DFT results

zinc-blende gallium arsenide (F-43m), B–O defect pair (B_Ga–O_As), charge 0, spin 1/2, about C3v symmetry, nucleus: Ga with 4 As at 2.46 Å, 7.62 Å from the atom with the most spin, mean of 3 alike
functional: DD-PBE0 on HSE06 geometries
remark: this charge is never the stable one
net spin on the atom (in its Voronoi cell): 0.006 electrons

amorphous In-Ga mixed oxide with a molar In-to-Ga ratio of 1:5, O atom (bonded to 1 In and 2 Ga; 2.99 Å from the defect) at an O vacancy holding two H (charge 0; as two H on metals; the missing O was bonded to 3 Ga; nearest metals Ga at 1.9 Å, Ga at 2.0 Å, Ga at 2.1 Å, Ga at 3.7 Å and Ga at 3.9 Å)
functional: LAK on r²SCAN geometries
remark: such values missed their lab check; a learned potential made the glass
quadrupole coupling C_Q of ¹⁷O: 4.94 MHz